* SrHN [I4mm], (110) surface, 15.9 Å film: r2SCAN+SOC ionization energy 2.35 eV